Computed values

- LaAg5F8 [I-4m2, No. 119]: r2SCAN ⟨V_Bader⟩(Ag) 18.1 Å³, ⟨V_Bader⟩(La) 17.3 Å³, ⟨V_Bader⟩(F) 13.2 Å³
- Sc2Rh2GaAl3 [Cm, No. 8]: r2SCAN absorptive part of the interband relative permittivity at 0.5 eV 58, absorptive part of the interband relative permittivity at 0.75 eV 46, absorptive part of the interband relative permittivity at 1 eV 28, absorptive part of the interband relative permittivity at 1.25 eV 25, absorptive part of the interband relative permittivity at 1.5 eV 22, absorptive part of the interband relative permittivity at 2 eV 15
- Hf3Rh2IrGa3 [P-62m, No. 189]: r2SCAN shortest Ir–Ga distance 2.60 Å, shortest Rh–Ga distance 2.66 Å, shortest Hf–Rh distance 2.78 Å
- Y2PdAg6 [C2/m, No. 12]: r2SCAN electric field gradient Vzz at Y 1.52 ×10²¹ V/m², ηQ(Y) 0.07, electric field gradient Vzz at Pd -15.1 ×10²¹ V/m², ηQ(Pd) 0.25, unsigned quadrupole coupling constant (QCC) of Pd 242 MHz, max. NQR freq. (Pd) 71.6 MHz
- AcMo3(BO3)4 [R32, No. 155]: r2SCAN+U occupation n_2p per B atom 1.0, occupied B 2p band centre relative to the VBM -5.71 eV, occupation n_2p per O atom 4.9, occupied O 2p band centre relative to the VBM -4.10 eV
- Sr2GaNbO6 [C2/m, No. 12]: r2SCAN electron effective mass along [010] 1.5 m_e, conduction-band effective mass along c 1.7 m_e, conduction-band effective mass along the bc-plane normal 3.7 m_e
- NaPaP2 [R-3m, No. 166]: r2SCAN calculated direct band gap 1.44 eV, calculated electronic band gap Eg with SOC included 1.25 eV
- FrZn2HP2O8 [Cmce, No. 64]: r2SCAN ⟨V_Bader⟩(Fr) 42.4 Å³, ⟨V_Bader⟩(Zn) 10.6 Å³, ⟨V_Bader⟩(H) 1.1 Å³, ⟨V_Bader⟩(P) 2.9 Å³, ⟨V_Bader⟩(O) 17.1 Å³